* Ir4Cu2Ga9 [R3], (11-20) face: r2SCAN meta-GGA surface energy per unit area 1.20 J/m^2
* YPaO4 [C2/m]: r2SCAN, of the electrons alone, at long wavelengths optical birefringence 0.008, index of refraction 2.232